compound  symmetry  system  theory  remark  defect formation energy [eV]
HfCoGe  P4/nmm  neutral Co vacancy, 24-atom cell, from the pure elements  WC  doubtful: it includes the strain energy of another functional's geometry  1.40
RuRhPt2Al4  P4mm  neutral aluminum-site vacancy (VAl) (next to 8 Pt), 32-atom host supercell, chemical potentials taken from the elemental phases  MACE-MPA-0 (machine-learned potential)  -  1.28